LaCo3NiZn (space group P-6m2) by PET-OMat-S (machine-learned potential) → energy of mixing ΔE_mix (reference states: LaNi₄Zn and LaCo₄Zn, both in space group P6̄m2) 10.31 meV atom⁻¹
LaCo₂Ni₂Zn (space group No. 40) by optB88-vdW (remark: doubtful: it includes the strain energy of another functional's geometry) → energy of mixing ΔE_mix (reference states: LaNi₄Zn and LaCo₄Zn, both in space group P6̄m2) 23.02 meV atom⁻¹